Calculated properties

r²SCAN predicts that CaAg₄O₃ (P-1) has a mass density of 6.36 g cm⁻³, an energy relative to the most stable decomposition products of 45 meV per atom and a cohesive energy of 3.65 eV/atom. r²SCAN+rVV10 predicts that In₂TeS₅ (I-4) has a mass density of 4.37 g cm⁻³, an energy relative to the most stable decomposition products of 55 meV per atom and a cohesive energy of 3.33 eV/atom. r²SCAN gives La₄CuMn₃P₃O₄Te (P4/nmm) a mass density of 5.88 g cm⁻³, an energy relative to the most stable decomposition products of 8 meV per atom and a cohesive energy of 5.53 eV/atom. r²SCAN gives Mg₄Si (P4/nmm) a mass density of 1.90 g cm⁻³, an energy relative to the most stable decomposition products of 26 meV per atom, a cohesive energy of 2.40 eV/atom and an electronic density of states at the Fermi level N(EF) of 0.20 per eV per atom. r²SCAN+rVV10 predicts that MoSe (C2/m) has a mass density of 7.27 g cm⁻³, an energy relative to the most stable decomposition products of 58 meV per atom, a cohesive energy of 4.86 eV/atom and an electronic density of states at the Fermi level N(EF) of 0.07 per eV per atom. r²SCAN gives Y₂Co₃Ru (R-3m) (spin polarisation off) a mass density of 8.18 g cm⁻³, a cohesive energy of 4.81 eV/atom and an electronic density of states at the Fermi level N(EF) of 1.204 per eV per atom. r²SCAN predicts that YInHfTe₅ (P2₁/m) has a mass density of 5.85 g cm⁻³, an energy relative to the most stable decomposition products of 31 meV per atom and a cohesive energy of 4.04 eV/atom. r²SCAN predicts that ScNiPt (Pnma) has a mass density of 10.28 g cm⁻³, a cohesive energy of 5.56 eV/atom and an electronic density of states at the Fermi level N(EF) of 0.709 per eV per atom. r²SCAN predicts that AgTiNbO₅ (Pnma) has a mass density of 5.08 g cm⁻³, an energy relative to the most stable decomposition products of 17 meV per atom and a cohesive energy of 6.06 eV/atom. r²SCAN gives CsScO2 (I-42d) a mass density of 4.21 g cm⁻³, an energy relative to the most stable decomposition products of -19 meV per atom and a cohesive energy of 5.51 eV/atom. r²SCAN+rVV10 gives Pb₅Ti₆GeO₁₈ (P4mm) a mass density of 7.29 g cm⁻³ and a cohesive energy of 5.91 eV/atom. r²SCAN+U+rVV10 gives TiW₂O₇ (P2₁/c) a mass density of 7.77 g cm⁻³ and an energy relative to the most stable decomposition products of 20 meV per atom.